We ran ωB97M-V/SMD//B3LYP-D4 with no outer waters on the aqueous conversion of [VOF2(OH)(H2O)2] (distorted octahedral, singlet) to [VOF2(OH)] (tetrahedral, singlet) (balanced by liquid water) (remark: not checked against measurements) and found that its change in standard Gibbs free energy at 25 °C is -2.9 kJ/mol.
When Ru on C's site in 4H-SiC (P63mc) (4H polytype, quasi-cubic (k) C site, neutral) is calculated with PBEsol (partly with r2SCAN force constants) + T-matrix (remark: not checked against measurements; from a small supercell, whose images affect the defect strongly), the phonon frequency at the scattering resonance is 1.9 THz.
When the asymmetric 35.4° grain boundary (1 -4 1)/(-11 -4 5) (Σ27) in fcc Ag is calculated with r2SCAN (remark: not checked against measurements), the specific grain boundary energy is 0.59 J/m2.
We ran LAK with a full core hole on r2SCAN geometries on an O atom (neighbours Zn at 1.97 Å (which has 4 O), In at 2.06 Å (5 O), In at 2.12 Å (5 O)) in amorphous indium gallium zinc oxide with an atomic ratio of In:Ga:Zn = 2:1:1 (defect-free, quenched sample 1, 1 eV broadening, energy scale calibrated to ZnO's measured peak) (remark: such values missed their lab check; a learned potential made the glass) and found that its O K-edge absorption threshold (taken at a cross-section of 0.25 Mb) is 531.22 eV, its O K-edge XAS centroid (528–548 eV) is 538.00 eV, its position of the 1st of 4 absorption peaks at the O K edge is 532.8 eV, its O K-edge absorption peak energy (2nd of 4 peaks) is 536.9 eV, its O K-edge XANES peak position (peak 3 of 4) is 539.7 eV and its location of the 4th of 4 maxima in the O K-edge absorption cross-section is 543.8 eV.